DFT results

Formula	Symmetry	Case	Theory	Remark	Result
Y11Ni4In9	Cmmm, orthorhombic	at the r2SCAN equilibrium geometry, lattice constants ordered c < a < b	LAK	-	a-axis ρ₀λ figure of merit in the constant-mean-free-path approximation 45.7 ×10⁻¹⁶ Ω m²; ρλ along the b axis at constant λ 64.1 ×10⁻¹⁶ Ω m²; ρ₀λ product along c (constant mean free path approximation) 14.4 ×10⁻¹⁶ Ω m²; ρ·λ (constant-MFP model, with ρ taken as 3/Tr σ) 28.1 ×10⁻¹⁶ Ω m²
(0001) slab in vacuum with 2 cation layers cleaved from bulk wurtzite AlN (space group P6_3mc)	-	3 each of F⁻ and H⁺ adsorbed on the positive and negative surfaces, respectively, per 2×2 cell of 33 Å²	LDA on r²SCAN+rVV10 geometries	not checked against measurements; rough, as the bare film leaves this phase	reaction energy ΔE per +/− charge pair deposited on the surfaces of the adsorbate-free slab, with HF as reactant (negative if downhill) -2.243 eV
amorphous oxide of In and Zn in the atomic ratio 1:1	-	O atom (bonded to 3 In and 1 Zn; 3.66 Å from the defect) at interstitial H (charge -1; as a hydroxyl; nearest metals In at 2.3 Å, In at 2.7 Å, Zn at 2.8 Å, In at 2.8 Å and Zn at 3.0 Å)	LAK on r²SCAN geometries	such values missed their lab check; a learned potential made the glass; it may ionize in a larger cell; metals trap two of the electrons, and in HSE06 such forms are almost never as stable as charge +1; includes a lasting rearrangement of the glass	¹⁷O C_Q 2.19 MHz
H interstitial in amorphous Ga-Zn-O (Ga:Zn = 2:1)	-	model 2 (168 atoms/cell)	DD-PBE0 + transition-state theory with r²SCAN prefactors	a learned potential made the glass; the activation energy is too high, to judge by measurements	trap-limited defect diffusivity at 100 °C as log10(D in cm²/s), EF at the CBM, trapping in charge state -1 -31.2; trap-limited defect diffusivity at 200 °C as log10(D in cm²/s), EF at the CBM, trapping in charge state -1 -24.8; trap-limited defect diffusivity at 300 °C as log10(D in cm²/s), EF at the CBM, trapping in charge state -1 -20.6; trap-limited defect diffusivity at 400 °C as log10(D in cm²/s), EF at the CBM, trapping in charge state -1 -17.7
reaction Zn(N(CH3)2)(C2H5)* → Zn(C2H5)* + N(CH3)2* on W(110)	-	-	rev-vdW-DF2	this method missed its lab check; no saddle, as the path falls straight to the products; the top lies below the separated reactants or products	maximum energy along the proposed reaction path, relative to the adsorbed reactant -0.09 eV; E_max(proposed path) − E(gas-phase reactant) -2.87 eV
aqueous cleavage of the Si-O bond of Si(OH)3-OH by NH2OH (by its O)	-	associative pathway, 3 additional explicit waters, etchant concentration 1 mol/L	ωB97M-V/SMD//B3LYP-D4	this method missed its lab check	Eel(reactant complex) − Eel(separated reactants) -44.2 kJ mol⁻¹; electronic energy of transition state 1 (silicon–oxygen bond formation) referenced to the infinitely separated reactants -16.2 kJ mol⁻¹; relative electronic energy of the first intermediate (adduct, separated reactants = 0) -29.1 kJ mol⁻¹; electronic energy of the second transition state (hydrogen transfer) with respect to the isolated reactants 14.3 kJ mol⁻¹; E_elec rel. to isolated reactants (2nd intermediate, adduct) 1.2 kJ mol⁻¹; ΔE(TS3, Si–O cleavage) relative to isolated reactants 5.8 kJ mol⁻¹
Mo(110) (clean surface)	-	ordered monolayer of the alcohol C12H26O (R-OH → RO* + ½ H2, R = dodecyl), Γ = 4.09 molecules nm⁻², 2/cell	optB88-vdW on rev-vdW-DF2 geometries	this kind of calculation missed its lab check; such changes were mostly too negative; noisy by about 0.05 eV	work function change upon coating -1.97 eV
the gas-phase dissociative electron attachment e⁻ + ZnMe(OtBu) → ZnMe⁻ + OtBu	-	-	B2GP-PLYP-D3(BJ)//ωB97X-D3(BJ)	not checked against measurements	thermochemical reaction threshold ΔE(0 K) 3.14 eV